Computed values

Crystal  Space group  Theory  Theoretical band gap [eV]
Hf1 O8 Si1 Zr2  #25  r²SCAN+rVV10  2.42